## hydroxylated α-cristobalite SiO2(101) (single silanols, 4.9 OH/nm²), O atom (in C2H7OSi; bonded to H and Si; accepting an H bond from O, donating an H bond to O) of the adsorbed product of the step O-SiMe2(NMe2)* + H2O → O-SiMe2(OH)* + HNMe2 (earlier: SiMe2(NMe2)2 binds at O-H and loses NMe2 as HNMe2), surface coverage 0.61 nm⁻²
r2SCAN+rVV10 results
remark: the product may have lower forms
bond length d(O-H): 0.97 angstrom
bond length d(O-Si): 1.66 angstrom
H···A hydrogen-bond length (accepted from O): 1.78 angstrom
H···acceptor distance of the hydrogen bond donated to O: 2.00 angstrom
perpendicular height above the outermost heavy atom of the adsorbate-free substrate: 1.1 angstrom

## clean NiSi(010) surface (indexed in Pnma with b as the shortest axis), O atom (bonded to H and C, and to Ni of the surface) of intact adsorbed EtCOOH, surface coverage 0.89 nm⁻²
r2SCAN+rVV10 results
remark: the thin slab distorts; the surface is metastable, as it has a lower form; at best metastable, as a reacted form is lower; a bond of the surface opens
bond length d(O-H): 0.98 angstrom
bond length d(O-C): 1.48 angstrom
interatomic distance of the O-Ni bond (adsorbate to substrate): 2.08 angstrom
perpendicular height above the outermost heavy atom of the adsorbate-free substrate: 1.7 angstrom

## amorphous InGaZnO4 surface with OH at an areal density of 6.9 nm⁻², O atom (in Cl3HOTa; bonded to H and Ta) of the adsorbed product of the step O-TaCl4* + H2O → O-TaCl3(OH)* + HCl (earlier: TaCl5 binds at O-H and loses Cl as HCl), surface coverage 0.86 nm⁻²
r2SCAN+rVV10 results
remark: one small patch, and a learned potential made the glass; the surface is metastable, as it has a lower form; the product may have lower forms
bond length d(O-H): 0.96 angstrom
bond length d(O-Ta): 1.89 angstrom
perpendicular height above the outermost heavy atom of the adsorbate-free substrate: 2.4 angstrom

## hydroxylated monoclinic HfO2(-111), with 2.3 terminal OH and 2.3 bridging OH per nm², surface O atom (bonded to H and Hf, and to Al of the adsorbate; donating an H bond to O; level with the adsorbate-free surface's top heavy atom) beside intact adsorbed AlMe2Cl, coverage 0.76 per nm²
r2SCAN+rVV10 results
bond length d(O-H): 0.97 angstrom
bond length d(O-Hf): 2.15 angstrom
r(O_surf–Al_ads): 1.82 angstrom
H···acceptor distance of the hydrogen bond donated to O: 1.89 angstrom

## amorphous Al2O3 with 7.2 OH per nm², O atom (bonded to H and C, and to Al of the surface) of intact adsorbed BuOH, coverage 0.90 per nm²
r2SCAN+rVV10 results
remark: one small patch, and a learned potential made the glass; the surface is metastable, as it has a lower form
bond length d(O-H): 0.97 angstrom
bond length d(O-C): 1.46 angstrom
interatomic distance of the O-Al bond (adsorbate to substrate): 1.99 angstrom
perpendicular height above the outermost heavy atom of the adsorbate-free substrate: 0.0 angstrom

## Si(111), with one H on each top Si atom, O atom (in C5H9O2; bonded to H and C; donating an H bond to O) of reacted acetylacetone (enol) (turned into C5H9O2 (with H from the slab, on Si)), coverage 0.87 per nm²
r2SCAN+rVV10 results
remark: other products may be lower
bond length d(O-H): 0.97 angstrom
bond length d(O-C): 1.36 angstrom
H···acceptor distance of the hydrogen bond donated to O: 1.82 angstrom
perpendicular height above the outermost heavy atom of the adsorbate-free substrate: 3.3 angstrom

## TiN(111) with a complete O monolayer at the would-be N positions and 1/3 ML of H bound to O, O atom (bonded to H and C; accepting an H bond from O, donating an H bond to O) of intact adsorbed hexafluoroacetylacetone (enol), surface coverage 1.08 nm⁻²
r2SCAN+rVV10 results
remark: an idealized termination; a bond of the surface opens
bond length d(O-H): 0.98 angstrom
bond length d(O-C): 1.36 angstrom
H···A hydrogen-bond length (accepted from O): 1.94 angstrom
H···acceptor distance of the hydrogen bond donated to O: 1.89 angstrom
perpendicular height above the outermost heavy atom of the adsorbate-free substrate: 2.5 angstrom

## hydroxylated anatase TiO2(001), with 4.7 terminal OH per nm², O atom (in C6H15O3Ti; bonded to H and Ti; accepting an H bond from O, donating an H bond to O) of the adsorbed product of the step O-Ti(OiPr)3* + H2O → O-Ti(OH)(OiPr)2* + iPrOH (earlier: Ti(OiPr)4 binds at O-H and loses OiPr as iPrOH), coverage 0.78 per nm²
r2SCAN+rVV10 results
remark: the real surface's full reconstruction is left out; the product may have lower forms
bond length d(O-H): 0.97 angstrom
bond length d(O-Ti): 1.86 angstrom
H···A hydrogen-bond length (accepted from O): 1.74 angstrom
H···acceptor distance of the hydrogen bond donated to O: 2.25 angstrom
perpendicular height above the outermost heavy atom of the adsorbate-free substrate: 1.4 angstrom